Calculated properties

| formula | space group | system | observed | method | remark | result |
|---|---|---|---|---|---|---|
| InGaTe3 | P21/c | (001) surface, 22.1 Å film | - | DFT-HSE06 | - | calculated electronic band gap 1.5 eV |
| In$_4$Al$_3$P$_3$As$_4$ | Cm, no. 8 | Ge$_{Al}$ defect (site 2 of 3), 1 in 9 | - | DFT-HSE06 | - | substitutional energy 2.1 eV |
| magnesium mercury selenide (Mg$_3$HgSe$_4$) | Cm, no. 8 | - | - | DFT-HSE06 | - | average volume per atom 27 Å³/atom |
| LaNi$_2$GeN | Cmcm, no. 63 | - | - | vdW-DF-C09 | - | DOS within ~0.2 eV of E$_F$ 0.584 states/eV per atom |
| BeMg$_2$SeS$_2$ | Cm, no. 8 | - | - | PET-OMAD-S (machine-learned potential) | - | E$_f$ -1.2 eV atom⁻¹ |
| NbW$_4$Mo intermetallic | C2/m, no. 12 | (100) slab, 7.8 Å film | - | SG4 | - | calculated electronic band gap 0.0 eV |
| Ti$_3$Rh$_6$FeCo$_2$ intermetallic | C2/m, no. 12 | - | - | BLYP | not the ground state | DOS within ~0.4 eV of E$_F$ 1.041 states/eV per atom; spin polarization near the Fermi level -8.60 %; maximum spin magnetic moment on a single atom 2.359 μB |
| L10 VPt | - | (101) slab, 19.8 Å film | - | PET-OMAD-S (machine-learned potential) | - | surface formation energy 2.3 J/m^2 |
| MnIr$_3$ intermetallic | I4/mmm, no. 139 | neutral N$_{i}$ defect, 32-atom cell, Ir-rich | - | DFT-r2SCAN | - | defect formation energy 2.7 eV |
| Mo3ReS4Se4 | #44 | neutral interstitial Re, 24-atom supercell, referenced to the pure elements | - | rVV10 | doubtful: the cells may differ in a second way, such as a distortion that only some of them made, so their differences needn't come from the stated change | defect formation energy 3.7 eV |
| Y2RuCo | - | (110) film, about 7 Å thick, with Fe for the outermost Co | - | DFT-HSE06 | doubtful | electron work function 3.6 eV |
| Pd$_3$Ni$_3$Ag$_2$Sn$_4$ intermetallic | P2/m, no. 10 | neutral Va$_{Pd}$ defect (11-fold site), 24-atom cell | - | DFT-PBEsol | - | DOS within ~0.4 eV of E$_F$ 0.408 states/eV per atom |
| Mn6Co5Ni | Immm | (001) surface, 6.0 Å film | - | DFT-r2SCAN | - | DOS within ~0.2 eV of E$_F$ 0.521 states/eV per atom; maximum spin magnetic moment on a single atom 3.765 μB |
| K$_2$PdF$_3$Br | Amm2, no. 38 | (010) slab, 14.8 Å film | - | DFT-HSE06 | - | IP 5.6 eV |
| chalcopyrite copper gallium telluride | - | - | band gap 1.23 eV (chalcopyrite) | CAM-B3LYP | - | calculated widest gap in the density of states around E$_F$ 3.586 eV; calculated gap between the highest occupied and lowest unoccupied levels 3.586 eV |
| Ca$_2$MgPt$_4$Al$_3$ intermetallic | P$\bar{4}$m2, no. 115 | Pb$_{Mg}$ defect, 1 in 4 | - | DFT-HSE06 | - | DOS within ~0.4 eV of E$_F$ 0.364 states/eV per atom |